Calculated properties

## Zn_Al near the a-Al2O3/a-InGaZnO4 interface, distance to interface 1 = 0.9 Å, in a-Al2O3, O coordination number 4
r²SCAN results
remark: one site in one model; one charge is only metastable; the glass itself may hold the carrier; includes a wider rearrangement of the stack; not converged with the cell's size; the same calculation in HSE06 missed its lab check
Fermi level above the amorphous InGaZnO4 VBM at which charge states 0 and -1 have equal formation energy: 0.28 eV

## N_O near the a-SiO2/a-InGaZnO4 interface, 1.3 Å deep in a-InGaZnO4, measured from interface 1
HSE06 results
remark: one site in one model; one charge is only metastable; the glass itself may hold the carrier; includes a wider rearrangement of the stack; an unsure charge correction; its depth differs with its charge; this method missed its lab check
Fermi level above the amorphous InGaZnO4 VBM at which charge states +2 and +1 have equal formation energy: 2.80 eV

## an O vacancy with added Cl near the interface of amorphous HfO2 on amorphous InGaZnO4, 5.7 Å into the amorphous HfO2 from interface 1
TASK results
remark: one site in one model; a metastable level in HSE06; the passivant doesn't stay bonded at the defect; the defect moves or rebonds away from this site; includes a wider rearrangement of the stack; its depth differs with its charge; the same calculation in HSE06 missed its lab check
Fermi level above the amorphous InGaZnO4 VBM at which charge states +3 and +2 have equal formation energy: 0.86 eV